DFT results

Q: What does rev-vdW-DF2 give for an adsorbed Cl atom on the Si-terminated Mo3Si(110) surface precovered with 17.0 O atoms/nm² (lateral cell area: 1.35 nm²) (remark: the surface itself rearranges; the layer rearranges into a lower form than its reference; an adsorbed state may be short-lived; the layer has a lower arrangement that the search missed; the search may have missed a lower arrangement of the layer; may include a further rebuilding of the surface)?
A: The shortest bond from adsorbate Cl to surface Si is 2.02 Å.